silicon, interstitial O atom (O_i), charge 0, C2 symmetry, local vibrational mode: the 2nd highest of 2, mostly of atoms other than the defect's O / RPBE at r²SCAN's lattice / harmonic wavenumber (64-site cell, one k-point): 603 cm-1